Compound & Symmetry & System & Method & Remark & Result \\
\hline
BiRu2O6 & P-31m, trigonal & - & r²SCAN & - & shear modulus μ 63 GPa; elastic modulus (E) 166 GPa \\
Ti5Te4 & I4/m & no spin & r2SCAN+rVV10 & - & mass per unit volume 6.49 g/cm^3; cohesive energy of the solid 4.63 eV atom⁻¹; Fermi-level density of states 0.677 per eV per atom \\
InAl(BO3)2 & R-3, rhombohedral & - & HSE & - & calculated smallest direct band-gap energy Eg,dir 6.10 eV; calculated SOC-corrected band gap 6.04 eV; mass per unit volume 4.73 g/cm^3; energy above the convex hull of competing phases 7 meV per atom \\
Ba2Al2O5 & Pbca, orthorhombic & - & HSE & - & calculated smallest direct band-gap energy Eg,dir 5.56 eV; calculated SOC-corrected band gap 5.51 eV; mass per unit volume 4.90 g/cm^3; energy above the convex hull of competing phases 60 meV per atom \\
RbSm(CO3)2 & C2/c, monoclinic & - & r2SCAN+rVV10 & 4f moments left out & net magnetic moment μ 0.0 μB per atom \\
Sc5Se6 & C2/m, monoclinic & - & r²SCAN & - & ξ0 (clean limit, r2SCAN) 2063 nm; clean-limit London penetration depth (r2SCAN) 59 nm; λ⟨ω²⟩ (r2SCAN) 168 meV²; logarithmic moment ω_log of the Eliashberg spectral function at the r2SCAN level 18.8 meV \\
MnPdO4 & Fdd2 & - & r²SCAN & - & calculated smallest direct band-gap energy Eg,dir 0.69 eV \\
zinc carbodiimide(110) slab & I-42d, tetragonal & - & r²SCAN & - & surface energy per unit area 0.4 J m⁻² \\